Calculations on intermetallic Ba2ScBi2 in Ibam, No. 72 with r2SCAN+rVV10 yield a maximum integrated spin magnetization within an atomic sphere of 0.51 Bohr magnetons. With r²SCAN, we obtain for intermetallic Hf6Fe5Zn in Immm, No. 71 a maximum integrated spin magnetization within an atomic sphere of 1.32 Bohr magnetons. Calculations on the manganese zirconium tungsten oxide Mn2ZrWO8 in Cmmm, No. 65 with r2SCAN+U yield a maximum integrated spin magnetization within an atomic sphere of 3.36 Bohr magnetons. Calculations on the chromium iridium oxide CrIrO4 in I4_1md, No. 109 with r2SCAN+U yield a maximum integrated spin magnetization within an atomic sphere of 2.19 Bohr magnetons and an energy of the lowest competing magnetic order relative to the lowest altermagnetic order of -77 meV per magnetic atom. Calculations on the cadmium manganese telluride Cd3Mn2Te5 in I-4m2, No. 119 with r2SCAN+rVV10 yield a maximum integrated spin magnetization within an atomic sphere of 4.34 Bohr magnetons and an energy of the lowest competing magnetic order relative to the lowest altermagnetic order of -46 meV per magnetic atom. Calculations on the cesium chromium iodide Cs3Cr2I9 in R-3c, No. 167 with r2SCAN+U+rVV10 yield a maximum integrated spin magnetization within an atomic sphere of 3.17 Bohr magnetons and an energy of the lowest competing magnetic order relative to the lowest altermagnetic order of -8.1 meV per magnetic atom. Calculations on the cobalt hafnium nitride CoHf6N4 in Cmcm, No. 63 with r²SCAN yield a maximum integrated spin magnetization within an atomic sphere of 0.81 Bohr magnetons. With r²SCAN, we obtain for Mn2CrSe3S in Cm a maximum integrated spin magnetization within an atomic sphere of 4.08 Bohr magnetons.